DFT results

[HISS] V_O near the a-Al2O3/1L-WSe2 interface, 5.8 Å into the amorphous Al2O3 from interface 1, at a site bonded to 4 Al (remark: one site in one model; shallow levels aren't counted; a lower structure may be missing): stable charge across the gap of monolayer WSe2 = 2 e